PBEsol predicts that In substituting for Sn in Mg2SnGeN4 (Pmn21) (1 in 4) has a total magnetic moment per cell of 0.971 Bohr magnetons and a largest single-site spin moment (m_max) of 0.136 Bohr magnetons.

MS-B86bl predicts that a neutral vacancy on the Mg sublattice (V_Mg) (site 2 of 2) in Mg3Y2Si3N8 (Pm) (calculated in a cell of 32 atoms) (remark: doubtful: the moment doesn't fit the electron count, so bands are partly filled on this k-mesh) has a total magnetic moment per cell of 1.087 Bohr magnetons and a largest single-site spin moment (m_max) of 0.547 Bohr magnetons.